Calculated properties

When a vertical ZrSeS/Mo0.25W0.75Se2 heterostructure of monolayers is calculated with r2SCAN+rVV10, the binding energy is 15.62 meV/Å², the spacing is 3.396 Å and the interface dipole is 0.094 eV.
We ran r2SCAN+rVV10 on a vertical In2Se3-oct/PtSe2 heterostructure of monolayers and found that its binding energy is 14.01 meV/Å², its spacing is 3.444 Å and its interface dipole is 0.097 eV.
When a vertical Mo0.25W0.75S2/ZrS2 heterostructure of monolayers is calculated with r2SCAN+rVV10, the binding energy is 15.84 meV/Å², the spacing is 3.299 Å and the interface dipole is -0.072 eV.
When a vertical WSeTe/PdSe2 heterostructure of monolayers is calculated with r2SCAN+rVV10, the binding energy is 16.41 meV/Å², the spacing is 3.515 Å and the interface dipole is -0.176 eV.
We ran r2SCAN+rVV10 on MoSeS on In2Se3-oct and found that its binding energy is 15.52 meV/Å², its spacing is 3.369 Å and its interface dipole is -0.066 eV.
We ran r2SCAN+rVV10 on a vertical phosphorene/HfS3 heterostructure of monolayers and found that its binding energy is 17.40 meV/Å², its spacing is 3.455 Å and its interface dipole is 0.096 eV.
We ran r2SCAN+rVV10 on a vertical ZrS2/PtSe2 heterostructure of monolayers and found that its binding energy is 14.37 meV/Å², its spacing is 3.36 Å and its interface dipole is 0.101 eV.
We ran r2SCAN+rVV10 on a vertical Bi2Te2S/MoO3 heterostructure of monolayers (remark: unreliable, as it has next to no gap) and found that its binding energy is 12.08 meV/Å².